- RhAl (rhodium aluminide) [Pm-3m, #221], vacancy-assisted niobium migration, occupying the Al lattice site, associated with a missing Al atom: optB86b-vdW on r²SCAN geometries (remark: not checked against measurements) solute–vacancy binding energy (positive = attractive) 0.15 eV